Q: What does ωB97X-D3(BJ) give for the transition state of the gas-phase ligand exchange CoCp(CO)2 + AlH3 → CoH(CO)2 + AlH2Cp (reaction step 2 of 2 on the singlet potential energy surface)?
A: The absolute value of the imaginary frequency is 263 1/cm, the Co···Al separation in the additional bonding contact between the reactants is 2.46 Å, the Mayer bond order of the additional Co–Al bond between the two reactants is 0.34 and the Hirshfeld group charge Q of the atoms originating from the first reactant is 0.05 e.

Q: What does r2SCAN+rVV10 on rescaled r2SCAN geometries give for N bound to the Al vacancy in Ru2Al3 (space group No. 139) (most stable of the nonequivalent Al vacancy sites, N with 1 Al and 4 Ru neighbors, including vacancy formation, N uptake from NH3 with H2 evolution, Al chemical potential set by pure Al) (remark: not checked against measurements)?
A: The solution energy without ZPE correction is 3.89 eV and the impurity solution energy after r2SCAN zero-point correction is 3.46 eV.

Q: What does PBEsol (partly with r2SCAN force constants) + T-matrix and Boltzmann transport give for a Ta-for-Al substitution in AlAs (neutral defect with 2 unpaired electrons, concentration 1 × 10²⁰ cm⁻³) (remark: the same calculation in r2SCAN missed its lab check; leaves out scattering by the defect's spin or reorientation)?
A: The κ_ph at room temperature for a 20 nm phonon-boundary scattering length is 5.98 W/m·K, the κ_ph at room temperature for a 100 nm phonon-boundary scattering length is 11.3 W/m·K and the κ_ph at room temperature for a 1000 nm phonon-boundary scattering length is 17.5 W/m·K.

Q: What does CCSD(T)//ωB97X-D3(BJ) give for gaseous HNMe2 (name: dimethylamine)?
A: The vertical IP is 9.01 eV and the IE_ad is 8.29 eV.